polar orthorhombic (Pca21) ZrO2 with Sn on 6.25% of the cation sites ((111) film, +2% biaxial strain, one Zr30Sn2O64 SQS) was studied in r2SCAN+rVV10, where its effective coordination number of tin equals 5.9, its average bond distance of Sn to its bonded neighbors equals 2.090 Å, its effective coordination number of zirconium equals 6.5, its average bond distance of Zr to its bonded neighbors equals 2.149 Å, its effective coordination number of oxygen equals 3.3 and its average bond distance of O to its bonded neighbors equals 2.146 Å.
The V(Y) defect in cubic yttria (Ia-3) (Y site with O coordination number 6 and average bond distance 2.28 Å, supercell moment 3 μB for charge +2, 2 μB for charge +1) was studied in DD-r2SCAN (remark: the spin is unsure), where its (+1/+2) level relative to the valence band maximum equals 1.49 eV and its (+1/+2) level's depth below the conduction band minimum equals 5.33 eV.
the reaction Ir(EtCp)(chd)* → Ir(cyclo[CH2CHCHCHCHCH])(EtCp)* + H* on Ir(211) precovered with 7.7 O per nm² (1.82 nm² cell, chd: 1,3-cyclohexadiene) was studied in harmonic transition-state theory on RPBE//rev-vdW-DF2 (remark: an adsorbate's ring lies on the surface, and has nearly left its metal; a lower path may have been missed; may be too fast, as any rise to the separated fragments isn't counted; the reactant is unbound in this method, so this means little), where its log10 k_fwd (s⁻¹) at 200 °C equals 11.6, its log10 k_fwd (s⁻¹) at 300 °C equals 11.9 and its log10 k_fwd (s⁻¹) at 400 °C equals 12.1.
Within DFT (r2SCAN), interstitial C near the interface of SiO2 on the polar faces of 4H-SiC (model 3) (4.8 Å into the amorphous SiO2 from interface 1, the Si face, (0001), of 4H-SiC against SiO2, bonded to 1 O + 1 Si at charge +2, bonded to 1 O + 2 Si at charge -2) (remark: one site in one model; includes a wider rearrangement of the stack; the defect moves or rebonds away from this site; its depth differs with its charge; the same calculation in HSE06 missed its lab check) is found to have a (+2/0) charge transition level above the VBM of 4H-SiC of 0.02 eV.
Within DFT-PBEsol, defective SrZrO3 in the perovskite structure with 1 O vacancy and 2 Zr-site Er per 8 f.u. (lowest-energy configuration found, zero stress, space group Pm, pseudocubic axes with a ≤ b ≤ c) (remark: the same calculation in r2SCAN+rVV10 missed its lab check; the cell is polar, so this may be a frozen ferroelectric's response) is found to have a frequency of the soft mode polarized along a of 63 1/cm, a soft phonon frequency for polarization along b of 200 1/cm, an ω_soft (E ∥ c) of 65 1/cm, a relative contribution of the soft mode to the lattice dielectric constant along a of 0.14, a ratio of the soft-mode dielectric strength to the ionic permittivity along b of 0.12 and a relative contribution of the soft mode to the lattice dielectric constant along c of 0.11.
Within HSE06 on r2SCAN+rVV10 geometries, a substrate-free Hf0.5Zr0.5O2 film 6 cation layers thick, cut parallel to the (100) plane of the antipolar Pbca crystal (indexed with a = 10.0 Å, b = 5.2 Å, c = 5.1 Å, alternating Hf/Zr layers, coverage of 4 H2O per 27 Å² surface cell on each side) (remark: the same calculation in r2SCAN+rVV10 missed its lab check; the bare film is only metastable) is found to have an average adsorption energy E_ads per H2O molecule, referenced to the clean slab (negative if favourable) of -1.030 eV.
h-BN-like BeO with 8.33% Zn substitution on the cation sublattice, layers constrained to be planar (cell and ions relaxed to zero stress, single Be44Zn4O48 SQS cell) was studied in DFT (r2SCAN) (remark: not checked against measurements), where its ΔE vs. wurtzite (B4) equals 251.9 meV per formula unit.
Within r2SCAN-D4/SMD//B3LYP-D4, Si-H bond oxidation by H2SO5 in aqueous solution (Si cluster model Si(SiH3)(OH)2-H) (stepwise oxidation mechanism, with 3 additional explicit waters, etchant as a preformed complex at 1 M) (remark: this method missed its lab check) is found to have an activation free energy at 25 °C (largest rise from the reactants or any earlier minimum) of 49.8 kJ/mol and a common logarithm of the transition-state theory (TST) rate per bond per second with 1 molar pre-associated etchant at 25 °C of 4.1.
atomic Cl adsorbed on Si-terminated MnP-type RhSi(011) (axes b < a < c) precovered with 20.2 Rh per nm² (in-plane cell area 1.58 nm²) was studied in rev-vdW-DF2, where its Bader net charge Q_ads equals -0.40 e, its work function shift upon adsorption equals 0.00 eV and its top harmonic vibrational frequency of the adsorbed species equals 224 1/cm.
A Zn atom (neighbours O at 1.97, 1.97 and 2.03 Å; H at 1.61 Å; nearest metal Zn at 2.76 Å; 1.61 Å from the defect) at interstitial H (charge -1; as H on metal; nearest metals Zn at 1.6 Å, Zn at 1.7 Å, Ga at 3.3 Å, Zn at 3.4 Å and Zn at 3.5 Å) in amorphous Ga-Zn oxide (Ga:Zn = 1:5) was studied in DFT (r2SCAN) (remark: not checked against measurements; a learned potential made the glass; usually not the lowest form at this charge; includes a lasting rearrangement of the glass; without the cell's charged background, about 0.2 eV higher per unit of positive charge; with the core hole its sign may differ), where its initial-state Zn 1s binding energy relative to the average for zinc in the defect-free film equals 0.46 eV and its initial-state zinc 1s core-electron binding energy minus that of the same atom without the defect equals 0.77 eV.
Within rev-vdW-DF2, SiHCl3 adsorbed on Si-terminated IrSi(011) (axes b < a < c) precovered with 2.5 CH2CHCH2 per nm² (in-plane cell area 1.57 nm²) (remark: this method missed its lab check on clean surfaces) is found to have a binding energy to the surface (negative if bound) of -0.38 eV and a coverage-induced change in adsorption energy from the clean surface (positive if weaker) of 0.09 eV.
Within ωB97X-D3(BJ), the gas-phase protolysis SiH3N(CH3)2 + (CH3)3CNH2 → SiH2(N(CH3)2)(NHC(CH3)3) + H2 is found to have a Si–H interatomic distance for the bond that reacts in the first reactant of 1.49 Å, a Mayer bond order of the reacting Si-H bond in the first reactant of 0.95, a Hirshfeld atomic charge on silicon in reactant 1 of 0.34 e, a R_H–N (reacting bond in reactant 2) of 1.02 Å and a Mayer bond order of the second reactant's reacting hydrogen–nitrogen bond of 0.99.
Within DFT (r2SCAN), an O atom (bonded to 3 In; to 4 In without the defect; 3.64 Å from the defect) at an O vacancy holding two H (charge 0; as two H on metals; the missing O was bonded to 2 In and 1 Ga; nearest metals In at 1.8 Å, Ga at 2.0 Å, In at 2.9 Å, Zn at 3.1 Å and In at 3.3 Å) in a-InGaZnO (In:Ga:Zn = 3:1:1) (remark: not checked against measurements; a learned potential made the glass; includes a lasting rearrangement of the glass; with the core hole its sign may differ) is found to have an initial-state O 1s binding energy relative to the average for oxygen in the defect-free film of 0.05 eV and an initial-state oxygen 1s core-electron binding energy minus that of the same atom without the defect of -0.37 eV.
Within rev-vdW-DF2, an adlayer of Cp on Al-terminated Ni2Al3(10-11) (in-plane cell area 1.21 nm²) (remark: a forced packing, past saturation) is found to have an electron work function at a surface coverage of 5.8 nm⁻² of 4.12 eV and an average QTAIM (Bader) charge per adsorbate at 5.8 nm⁻² of -0.74 e.
gaseous SnMe3 (name: trimethyltin) was studied in binary-encounter-Bethe (BEB) theory on G0W0 levels//ωB97X-D3(BJ) (remark: not checked against measurements), where its electron ionization (EI) cross-section peak energy equals 64 eV.
Within r2SCAN ΔSCF on HSE06 geometries, an O atom (bonded to 1 Si at 1.61 Å and 1 Ga at 1.83 Å with an angle of 155°; 3.0 Å from the defect's centre; 1.0 Å into the amorphous SiO2 from the interface at the Ga face (0001) of GaN) at a Ga dangling bond (backed by three N) with added Cl (charge 0; 0.1 Å into the amorphous SiO2 from the interface at the Ga face (0001) of GaN) in a stack of SiO2 on the polar faces of GaN (remark: atoms' shifts narrowly missed their lab check; one small model of the interface) is found to have an O 1s CLS vs. the same atom with the defect absent of -0.05 eV.
An O atom (bonded to 3 In and 1 Ga at 1.85 to 2.40 Å) in a-InGaZnO (In:Ga:Zn = 10:1:1) (pristine, quenched model 6) was studied in DFT (r2SCAN) (remark: such values missed their lab check; a learned potential made the glass), where its ¹⁷O C_Q equals -2.76 MHz and its EFG asymmetry parameter η equals 0.29.
The band of the Ge-H stretch of GeH bonded to three Ge (one mode per cell) beside the reacting site before the step AsH3(g) → AsH2* + H* (at two bonded surface atoms (bare Ge and bare Ge)) on otherwise H-covered Ge(110) (1.4 nm² cell) was studied in DFT-PBEsol, where its harmonic vibrational frequency equals 1958 1/cm.
An In atom (bonded to 6 O at 2.15 to 2.38 Å) (the higher in coupling of 2 such) in amorphous In2O3 (defect-free, quenched sample 5) was studied in HSE06 on r2SCAN geometries (remark: such values missed their lab check, which had only other elements; a learned potential made the glass), where its quadrupole coupling constant C_Q of ¹¹⁵In equals 169 MHz.
Within optB88-vdW//rev-vdW-DF2, the reaction MoO2Br2* → MoOBr2* + O* on Si-terminated Mo3Si(110) precovered with 17.7 Mo per nm² (1.35 nm² cell) (remark: the same calculation in rev-vdW-DF2 missed its lab check on clean surfaces' barriers; the barrier may be too high, as the path starts above the reactants' lowest state) is found to have an ETS − E(gas-phase reactant) of -7.02 eV.
aqueous [Ir(C3H4N2)(OH)(H2O)4]²⁺ (octahedral, singlet, ligand bound by 1 ring N, protonated at ring N; ligand, in any protonation state: imidazole) was studied in B3LYP-D4/C-PCM with no outer waters, where its Ir–N(ring) bond length equals 2.011 Å, its Ir–O(hydroxo) bond length equals 1.998 Å, its distance from Ir to the nearest coordinated water oxygen equals 2.069 Å and its maximum Ir–O distance to coordinated water equals 2.134 Å.
Within DFT-PBEsol, Co on the Ti sublattice at the (101) twin in C54 TiSi2 (solute coverage 1.24 nm⁻², axes a < b < c) (remark: not checked against measurements) is found to have a segregation energy relative to the equivalent site in bulk TiSi2 (negative if bound), most stable site of -0.08 eV.
Within DFT (r2SCAN), Ag on In's site in wurtzite InN (P63mc) is found to have a nearest-neighbour distance dNN of Ag (neighbour: N), charge +2 of 2.03 Å, a magnitude of the Ag displacement from its lattice site for defect charge +2 of 0.78 Å, a nearest-neighbour distance dNN of Ag (neighbour: N), charge +1 of 2.18 Å and a magnitude of the Ag displacement from its lattice site for defect charge +1 of 0.02 Å.
A Zr(La)-N(O) pair in hexagonal lanthana (P-3m1) (charge +3, spin 1/2, on the O site with 4 La at a mean 2.39 Å, about C1 symmetry, nucleus: La with 7 O at 2.31 to 2.94 Å and 1 N at 2.70 Å, 2.7 Å from the atom with the most spin) was studied in hybrid DFT (HSE06) (remark: the isotropic part lacks core polarization), where its ¹³⁹La isotropic hyperfine coupling constant equals 31.3 MHz and its b(¹³⁹La) (A∥ = a_iso + 2b) equals 14.0 MHz.